DFT results

We ran RPBE on r²SCAN+rVV10 geometries on a wurtzite Al0.67Sc0.33N(0001) film sandwiched between two Mo(110) electrodes under short-circuit boundary conditions (8 cation planes thick, ordered alloy with zigzag chains of the rarer cation, bcc Mo strained to fit the film, single domain, with 1/3 F added for each outermost cation at its top interface, polarized away from the top interface) (remark: the same calculation in HSE06 missed its lab check; an interface reacted) and found that its electron barrier Φ_e at the interface with negative bound polarization charge is 0.95 eV, its conduction-band offset from the electrode Fermi level (P toward the interface) is 1.23 eV, its φ_Bp at the interface where P points from the electrode into the film is 1.96 eV and its hole Schottky barrier height with polarization pointing toward the interface is 1.68 eV.

When an orthorhombic (Pca2_1) Hf0.5Zr0.5O2(111) ferroelectric capacitor with Ru(0001) electrodes at zero bias (6 cation planes thick, ordered alloy, hcp Ru strained to fit the film, abrupt single-domain model, polarization counted from cubic fluorite, with Mo in place of all the outermost cations and 1 O added for each outermost cation at its top interface, polarized away from the top interface) is calculated with TASK on r²SCAN+rVV10 geometries (remark: the same calculation in HSE06 missed its lab check), the electron barrier Φ_e at the interface with negative bound polarization charge is 2.99 eV, the conduction-band offset from the electrode Fermi level (P toward the interface) is 2.50 eV, the φ_Bp at the interface where P points from the electrode into the film is 2.35 eV and the hole Schottky barrier height with polarization pointing toward the interface is 2.84 eV.

We ran r²SCAN+rVV10 on a shorted capacitor of wurtzite AlN (0001) between Pt(111) electrodes (8 cation planes thick, fcc Pt strained to fit the film, abrupt single-domain model, with 1/3 N removed and 1/3 O added for each outermost cation at its top interface, polarized toward the top interface) (remark: the same calculation in HSE06 missed its lab check; an electrode reconstructed) and found that its electron barrier Φ_e at the interface with negative bound polarization charge is 3.48 eV, its conduction-band offset from the electrode Fermi level (P toward the interface) is 2.67 eV, its φ_Bp at the interface where P points from the electrode into the film is 1.42 eV and its hole Schottky barrier height with polarization pointing toward the interface is 2.23 eV.

We ran HSE06 band edges on the r²SCAN+rVV10 line-up on a short-circuited TiN(111)/Hf0.5Zr0.5O2(001)/TiN(111) capacitor with a polar Pca2_1 film and N-terminated electrodes (8 cation planes thick, ordered alloy, rock-salt TiN strained to fit the film, abrupt single-domain model, polarization counted from cubic fluorite, with 1 O removed for each outermost cation at its top interface, polarized toward the top interface) (remark: this method missed its lab check; an electrode reconstructed) and found that its electron barrier Φ_e at the interface with negative bound polarization charge is 1.87 eV, its conduction-band offset from the electrode Fermi level (P toward the interface) is 0.98 eV, its φ_Bp at the interface where P points from the electrode into the film is 3.85 eV and its hole Schottky barrier height with polarization pointing toward the interface is 4.74 eV.

When an orthorhombic (Pca2_1) ZrO2(111) ferroelectric capacitor with Ru(0001) electrodes at zero bias (6 cation planes thick, hcp Ru strained to fit the film, abrupt single-domain model, polarization counted from cubic fluorite, with 1/2 O removed and 1/2 N added for each outermost cation at its top interface, polarized toward the top interface) is calculated with r²SCAN+rVV10 (remark: the same calculation in HSE06 missed its lab check), the electron barrier Φ_e at the interface with negative bound polarization charge is 1.58 eV, the conduction-band offset from the electrode Fermi level (P toward the interface) is 1.44 eV, the φ_Bp at the interface where P points from the electrode into the film is 2.80 eV and the hole Schottky barrier height with polarization pointing toward the interface is 2.94 eV.

When an orthorhombic (Pca2_1) Hf0.5Zr0.5O2(001) ferroelectric capacitor with Cu(110) electrodes at zero bias (8-cation-layer film, cation-ordered, fcc Cu electrodes strained to the film's lattice, monodomain, sharp interfaces, polarization referenced to the cubic fluorite phase) is calculated with RPBE on r²SCAN+rVV10 geometries (remark: the same calculation in HSE06 missed its lab check), the conduction-band offset from the electrode Fermi level (P toward the interface) is 2.04 eV.

When the short-circuited Rh/o-Hf0.5Zr0.5O2/Rh heterostructure (polar Pca2_1 phase, all layers (111)-oriented) (6 cation planes thick, ordered alloy, fcc Rh strained to fit the film, abrupt single-domain model, polarization counted from cubic fluorite, with 1/2 N added for each outermost cation at its top interface, polarized away from the top interface) is calculated with PBEsol with a finer k-mesh on r²SCAN+rVV10 geometries (remark: the same calculation in HSE06 missed its lab check), the electron barrier Φ_e at the interface with negative bound polarization charge is 2.35 eV, the conduction-band offset from the electrode Fermi level (P toward the interface) is 1.91 eV, the φ_Bp at the interface where P points from the electrode into the film is 1.68 eV and the hole Schottky barrier height with polarization pointing toward the interface is 2.11 eV.

We ran HSE06 band edges on the r²SCAN+rVV10 line-up on (0001)-oriented wurtzite Al0.67Sc0.33N between short-circuited titanium-terminated TiN(111) electrodes (8 cation planes thick, ordered alloy with zigzag chains of the rarer cation, rock-salt TiN strained to fit the film, single domain, with Ga in place of all the outermost cations at its top interface, polarized away from the top interface) (remark: this method missed its lab check; the electrode is strained by up to 5.6%; an interface reacted; carriers spilled into the film in r2SCAN+rVV10, so barriers and fields reflect a pinned band edge, not the interface) and found that its electron barrier Φ_e at the interface with negative bound polarization charge is -0.42 eV, its conduction-band offset from the electrode Fermi level (P toward the interface) is 2.21 eV, its φ_Bp at the interface where P points from the electrode into the film is 4.94 eV and its hole Schottky barrier height with polarization pointing toward the interface is 2.31 eV.

When the short-circuited Ir/o-Hf0.5Zr0.5O2/Ir heterostructure (polar Pca2_1 phase, all layers (111)-oriented) (6 cation planes thick, ordered alloy, fcc Ir strained to fit the film, abrupt single-domain model, polarization counted from cubic fluorite, with 1/2 N added for each outermost cation at its top interface, polarized away from the top interface) is calculated with HSE06 band edges on the r²SCAN+rVV10 line-up (remark: this method missed its lab check), the electron barrier Φ_e at the interface with negative bound polarization charge is 3.25 eV, the conduction-band offset from the electrode Fermi level (P toward the interface) is 2.75 eV, the φ_Bp at the interface where P points from the electrode into the film is 2.48 eV and the hole Schottky barrier height with polarization pointing toward the interface is 2.98 eV.